a-InGaZnO4, O atom (bonded to 1 In, 1 Ga and 1 Zn at 1.83 to 2.06 Å), defect-free quenched configuration #6 by r2SCAN with semicore states (remark: such values missed their lab check; a learned potential made the glass; the sign means little, as η is near 1) → C_Q (e²qQ/h) of ¹⁷O 5.52 MHz